DD-PBE0 on HSE06 geometries predicts that a vacancy on the Zn sublattice (VZn) in zincite (zinc(II) oxide) (charge +1, spin 3/2, about C3v symmetry, nucleus: Zn with 4 O at 1.94 to 2.01 Å, 2.01 Å from the atom with the most spin, mean of 3 alike) (remark: the isotropic part lacks core polarization) has an a_iso(⁶⁷Zn) of -6.41 MHz and an axial component (A∥ − A_iso)/2 of the ⁶⁷Zn hyperfine tensor of 0.79 MHz.